[PBE+D3(BJ)] CuGaAsCl (space group R3m, #160) (remark: doubtful): N(E) within ~0.2 eV of EF = 0.444 states/eV per atom